Crystal	System	Functional	Remark	Result
reaction WO$_{2}$Br(g) → WO$_{2}$(g) + Br(g)	-	PBE0-D3(BJ)//ωB97X-D3(BJ)	not checked against measurements	bond dissociation energy (BDE) at 0 K 4.27 eV
gaseous SbH2(NCO)	-	PBE0-D3(BJ)	-	Sb-H bond length (central atom to ligand) 1.711 angstrom; Sb-N bond length (central atom to ligand) 2.031 angstrom; IAO net atomic charge on the central antimony atom 0.67 e; Bader charge of the central Sb atom 1.30 e
2-atom tungsten cluster on the (111) surface of copper	energetically preferred flat adsorption geometry	r2SCAN+rVV10	-	r$_{min}$(W-W) within the cluster 2.17 angstrom; nearest-neighbour distance to surface Cu 2.49 angstrom; overall charge state of the cluster from Bader charge analysis 0.43 e; Hirshfeld net spin population N↑ − N↓ of the cluster 0.0 μ_B; metal–support adhesion energy of the whole cluster, with the free cluster held in its adsorbed shape (positive if bound) 5.47 eV
gas-phase dissociation Ru(O)H2⁺ (rearranged) → RuH2⁺ (rearranged) + O	-	ωB97M-V//ωB97X-D3(BJ)	not checked against measurements; unsure, as CCSD(T) disagrees	ΔE$_{diss}$(0 K) 4.30 eV
P21/c monoclinic phase of ZrO$_{2}$ with Y dopants at 12.5% of cation sites and charge-neutralizing O vacancies at 3.12% of sites	zero pressure, one Zr$_{28}$Y$_{4}$O$_{62}$ SQS	r2SCAN+rVV10	-	average Bader charge per Y atom 2.24 e; average Bader charge per Zr atom 2.67 e; average Bader charge per O atom -1.35 e
P42/nmc tetragonal Hf$_{0.5}$Zr$_{0.5}$O$_{2}$, Mg on 3.12% of cation sites, compensating O vacancies on 1.56% of O sites	in-plane lattice fixed to the polar phase's (111) plane at 0% biaxial strain, most stable orientation of this phase, one Zr$_{16}$Hf$_{15}$MgO$_{63}$ special quasirandom structure	r2SCAN+rVV10	-	average Bader charge per Mg atom 1.77 e; average Bader charge per Hf atom 2.73 e; average Bader charge per Zr atom 2.70 e; average Bader charge per O atom -1.36 e
reaction Ru(chd)(CO)3(g) + 3/2 O2(g) → Ru(s) + C6H6(g) + 3 CO2(g) + H2(g)	chd: 1,3-cyclohexadiene	ωB97M-V with measured sublimation enthalpies	this method missed its lab check	ΔH$_{rxn}$(298 K) -7.63 eV
the reaction AlH(CH3)2I* + ScI2* → Al(CH3)2I* + ScHI2* on Al/Sc-terminated Al3Sc(111)	-	RPBE//rev-vdW-DF2	this method puts whole depositions too far uphill	ΔE of reaction with adsorbates at infinite separation -0.14 eV